Q: What does hybrid DFT (HSE06) give for a Ge atom (bonded to 2 Si at 2.40 to 2.41 Å and 1 Ge at 2.58 Å; 2.0 Å from the defect's centre; 8.1 Å into the Si0.75Ge0.25 from the other interface) at a Si vacancy (charge 0; 8.9 Å into the Si0.75Ge0.25 from the interface) in a stack of SiO2/Si0.75Ge0.25(001) stack with the Si0.75Ge0.25 coherently strained to silicon (remark: one small model of the interface; the alloy is an ordered stand-in)?
A: The intrinsic-atomic-orbital (IAO) charge of Ge (ground state) is -0.04 e.